Ta3Ge in P42/n, dilute As solute | r2SCAN | heat of solution of As on Ge's site -1.70 eV | heat of solution of As on Ge's site at saturation -0.09 eV | change of volume by one atom of As on Ge's site -0.6 Å³ | binding energy of As on Ge's site with a vacancy 0.27 eV
Li8Hf7N12 in C2/m | LDA | shear modulus 139 GPa | Young's modulus 328 GPa